Computed values

an O vacancy with added N near the interface of amorphous HfO2 on amorphous InGaZn4O7, 1.8 Å into the amorphous InGaZn4O7 from interface 1 / TASK (remark: one site in one model; a metastable level in HSE06; the same calculation in HSE06 missed its lab check) / (0/-1) charge transition level above the a-InGaZn4O7 VBM 1.23 eV